first transition state (TS1) for OH⁻ attack on Si(OH)$_3$-Ge(SiH$_3$)$_3$ (a cluster representing SiGe) leading to Si–Ge bond rupture in water, 3 further explicit waters, etchant at 1 mol/L, associative path; at this point: Si-O forms and H transfer by B3LYP-D4/C-PCM → interatomic distance r(Si-Ge) for the bond to the departing group 2.390 Å, magnitude of the imaginary wavenumber 196 cm^-1, forming Si–O bond distance 2.359 Å, angle between the incoming and leaving groups at the reaction center 83 deg
SiH(GeH$_3$)(OH)-GeH$_3$ + HF$_2$⁻ + NH$_4$⁺ in water, first intermediate of Si-Ge bond cleavage (cluster model of SiGe), 3 further explicit waters, etchant at 1 mol/L, its parts already together, associative path; at this point: adduct by B3LYP-D4/C-PCM → interatomic distance r(Si-Ge) for the bond to the departing group 2.560 Å, internuclear separation R(Si–F) of the new bond 1.788 Å, angle θ between the newly formed bond and the bond to the leaving group (LG) 176 deg
the transition state in the aqueous oxidation of the Si-Ge bond of SiH2-Ge on an edge of a ten-atom cage cut from silicon and capped with H, as on a (100) face, with Si elsewhere (a cluster model of SiGe) by peracetic acid, 3 further explicit waters, etchant at 1 mol/L, one-step oxidation; at this point: Ge-O forms, Si-O forms, Si-Ge breaks, O-O breaks and H transfer by B3LYP-D4/C-PCM (remark: a structure keeps a stray imaginary mode) → interatomic distance r(Si-Ge) for the bond to the departing group 2.521 Å, magnitude of the imaginary wavenumber 490 cm^-1, forming Si–O bond distance 1.822 Å, angle between the incoming and leaving groups at the reaction center 71 deg
transition state for acid hydrolysis of the Si-Ge bond of Si(GeH$_3$)$_3$-GeH$_3$ (a SiGe cluster model) by H$_3$O⁺ in water, 3 further explicit waters, etchant at 1 mol/L, direct path with no adduct; at this point: Si-O forms, Si-Ge breaks and 2 H transfers by B3LYP-D4/C-PCM → interatomic distance r(Si-Ge) for the bond to the departing group 3.395 Å, magnitude of the imaginary wavenumber 102 cm^-1, forming Si–O bond distance 1.831 Å, angle between the incoming and leaving groups at the reaction center 173 deg